{"compound": "amorphous InGaZnO_x (In/Ga/Zn molar ratio 3/2/1)", "system": "O atom (bonded to 1 In, 2 Ga and 1 Zn at 1.85 to 2.21 Å), defect-free, quenched sample 6", "method": "r2SCAN", "remark": "such values missed their lab check; a learned potential made the glass", "¹⁷O quadrupolar coupling constant C_Q [MHz]": 2.71, "quadrupolar asymmetry parameter η_Q": 0.86}
{"compound": "amorphous InGaZnO_x (In/Ga/Zn molar ratio 1/3/2)", "system": "O atom (bonded to 2 In, 1 Ga and 1 Zn; to 2 In and 1 Ga without the defect; 3.67 Å from the defect) at an O vacancy (charge 0; the missing O was bonded to 1 In, 1 Ga and 2 Zn; nearest metals In at 1.5 Å, Zn at 1.8 Å, Ga at 2.0 Å, Zn at 2.5 Å and Ga at 3.6 Å)", "method": "r2SCAN", "remark": "such values missed their lab check; a learned potential made the glass", "¹⁷O quadrupolar coupling constant C_Q [MHz]": 3.82, "quadrupolar asymmetry parameter η_Q": 0.89}
{"compound": "amorphous In-Ga-O with In:Ga = 1:2", "system": "O atom (bonded to 3 In and 1 Ga at 1.98 to 2.25 Å), defect-free, quenched sample 3", "method": "r2SCAN", "remark": "such values missed their lab check; a learned potential made the glass", "¹⁷O quadrupolar coupling constant C_Q [MHz]": -2.29, "quadrupolar asymmetry parameter η_Q": 0.80}
{"compound": "amorphous In-Zn-O with In:Zn = 5:1", "system": "O atom (bonded to 3 In and 1 Zn; 3.81 Å from the defect) at an O vacancy holding two H (charge +2; as one H on metal and a hydroxyl; the missing O was bonded to 2 In and 1 Zn; nearest metals Zn at 1.8 Å, In at 2.2 Å, In at 2.5 Å, In at 3.4 Å and In at 3.4 Å)", "method": "LAK on r2SCAN geometries", "remark": "such values missed their lab check; a learned potential made the glass", "¹⁷O quadrupolar coupling constant C_Q [MHz]": 2.97}
{"compound": "amorphous InGaZnO4 quenched at 3 K/ps", "system": "O atom (bonded to 2 In and 1 Ga at 1.90 to 2.14 Å), defect-free, quenched sample 6", "method": "r2SCAN", "remark": "such values missed their lab check; a learned potential made the glass", "¹⁷O quadrupolar coupling constant C_Q [MHz]": 3.72, "quadrupolar asymmetry parameter η_Q": 0.60}
{"compound": "amorphous Ga-Zn-O with Ga:Zn = 5:1", "system": "O atom (bonded to 3 Ga and 1 Zn at 1.87 to 2.23 Å), defect-free, quenched sample 7", "method": "HSE06 on r2SCAN geometries", "remark": "such values missed their lab check; a learned potential made the glass", "¹⁷O quadrupolar coupling constant C_Q [MHz]": 3.45}
{"compound": "amorphous In-Ga-Zn oxide (In:Ga:Zn = 2:3:1)", "system": "O atom (bonded to 1 In, 1 Ga and 2 Zn at 1.94 to 2.27 Å), defect-free, quenched sample 6", "method": "r2SCAN", "remark": "such values missed their lab check; a learned potential made the glass; the sign means little, as η is near 1", "¹⁷O quadrupolar coupling constant C_Q [MHz]": 1.69, "quadrupolar asymmetry parameter η_Q": 0.99}
{"compound": "amorphous In-Ga-O with In:Ga = 1:1", "system": "O atom (bonded to 2 In and 1 Ga at 1.91 to 2.11 Å), defect-free, quenched sample 5", "method": "HSE06 on r2SCAN geometries", "remark": "such values missed their lab check; a learned potential made the glass; the sign means little, as η is near 1", "¹⁷O quadrupolar coupling constant C_Q [MHz]": 4.30}
{"compound": "amorphous InGaZnO_x (In/Ga/Zn molar ratio 2/1/3)", "system": "O atom (bonded to 3 In and 1 Zn; 3.09 Å from the defect) at an O vacancy holding two H (charge 0; as two H on metals; the missing O was bonded to 2 In and 2 Zn; nearest metals In at 2.2 Å, In at 2.2 Å, Zn at 2.4 Å, Zn at 3.1 Å and Zn at 3.1 Å)", "method": "r2SCAN", "remark": "such values missed their lab check; a learned potential made the glass", "¹⁷O quadrupolar coupling constant C_Q [MHz]": 4.26, "quadrupolar asymmetry parameter η_Q": 0.34}
{"compound": "amorphous Ga-Zn oxide (Ga:Zn = 1:1)", "system": "O atom (bonded to 1 Ga and 2 Zn; 3.36 Å from the defect) at interstitial H (charge -1; as H on metal; nearest metals Zn at 1.6 Å, Zn at 2.0 Å, Zn at 3.2 Å, Ga at 3.2 Å and Zn at 3.5 Å)", "method": "r2SCAN", "remark": "such values missed their lab check; a learned potential made the glass; usually not the lowest form at this charge; the sign means little, as η is near 1", "¹⁷O quadrupolar coupling constant C_Q [MHz]": 4.71, "quadrupolar asymmetry parameter η_Q": 0.96}
{"compound": "amorphous In-Zn-O with In:Zn = 2:1", "system": "O atom (bonded to 4 In; 3.81 Å from the defect) at interstitial H (charge +1; as a hydroxyl; nearest metals Zn at 2.4 Å, Zn at 2.6 Å, In at 2.7 Å, In at 2.9 Å and In at 2.9 Å)", "method": "HSE06 on r2SCAN geometries", "remark": "such values missed their lab check; a learned potential made the glass", "¹⁷O quadrupolar coupling constant C_Q [MHz]": 3.02}
{"compound": "amorphous form of Ga2O3", "system": "O atom (bonded to 3 Ga at 1.82 to 2.06 Å), defect-free, quenched sample 8", "method": "r2SCAN", "remark": "such values missed their lab check; a learned potential made the glass", "¹⁷O quadrupolar coupling constant C_Q [MHz]": 6.17, "quadrupolar asymmetry parameter η_Q": 0.35}
{"compound": "amorphous InGaZnO_x (In/Ga/Zn molar ratio 1/4/1)", "system": "O atom (bonded to 1 In and 2 Ga; 2.60 Å from the defect) at an O vacancy holding one H (charge -1; as H on metal; the missing O was bonded to 2 Ga and 1 Zn; nearest metals Zn at 1.6 Å, Ga at 1.7 Å, Ga at 1.9 Å, Ga at 3.2 Å and Ga at 3.2 Å)", "method": "LAK on r2SCAN geometries", "remark": "such values missed their lab check; a learned potential made the glass; metals trap two of the electrons, and in HSE06 such forms are almost never as stable as charge +1", "¹⁷O quadrupolar coupling constant C_Q [MHz]": 2.61}
{"compound": "amorphous Ga-Zn-O with Ga:Zn = 1:2", "system": "O atom (neighbours Ga at 1.84 Å (which has 4 O), Zn at 1.92 Å (4 O), Zn at 2.15 Å (4 O), Zn at 2.32 Å (4 O); 2.53 Å from the defect) at an O vacancy holding one H (charge +1; as H on metal; the missing O was bonded to 4 Zn; nearest metals Zn at 1.7 Å, Zn at 2.0 Å, Zn at 2.2 Å, Zn at 2.7 Å and Zn at 3.2 Å)", "method": "r2SCAN", "remark": "such values missed their lab check; a learned potential made the glass; the sign means little, as η is near 1", "¹⁷O quadrupolar coupling constant C_Q [MHz]": 2.75, "quadrupolar asymmetry parameter η_Q": 0.98}
{"compound": "amorphous In-Ga-O with In:Ga = 3:1", "system": "O atom (bonded to 2 In and 2 Ga; 3.42 Å from the defect) at an O vacancy (charge +2; the missing O was bonded to 3 In and 1 Ga; nearest metals In at 2.2 Å, Ga at 2.2 Å, In at 2.3 Å, In at 2.5 Å and In at 3.3 Å)", "method": "HSE06 on r2SCAN geometries", "remark": "such values missed their lab check; a learned potential made the glass; the structure isn't a minimum in HSE06", "¹⁷O quadrupolar coupling constant C_Q [MHz]": -1.22}
{"compound": "amorphous Ga-Zn-O with Ga:Zn = 2:1", "system": "O atom (bonded to 3 Ga; 3.00 Å from the defect) at an O vacancy (charge 0; the missing O was bonded to 2 Ga and 1 Zn; nearest metals Ga at 1.2 Å, Ga at 1.5 Å, Zn at 2.7 Å, Ga at 3.5 Å and Zn at 3.6 Å)", "method": "HSE06 on r2SCAN geometries", "remark": "such values missed their lab check; a learned potential made the glass; includes a lasting rearrangement of the glass", "¹⁷O quadrupolar coupling constant C_Q [MHz]": 5.80}